DFT results

a 2-atom nickel nucleus on the clean MgO(100) surface (lowest flat-lying form) was studied in r2SCAN+rVV10, where its min. d(Ni–Ni), intracluster equals 2.23 Å, its d_min to surface O equals 1.90 Å, its net Bader charge of the cluster equals -0.26 e, its μ_spin(cluster), Hirshfeld equals 2.0 μ_B and its adhesion energy relative to the free cluster frozen in its supported geometry (positive = bound) equals 2.68 eV.